First-principles data

α-cristobalite SiO2(101) with a single-silanol density of 4.9 nm⁻², band of the Si-O stretch of OH bonded to Ru and Si (one mode per cell) at the reacting site after the step O-H* + Ru(EtCp)(dmpd) → O-Ru(EtCp)* + Hdmpd (dmpd = 2,4-dimethylpentadienyl), 1.6 nm² cell / PBEsol (remark: not checked against measurements; the product may have lower forms) / infrared band strength per cell for out-of-plane polarisation: 23 km/mol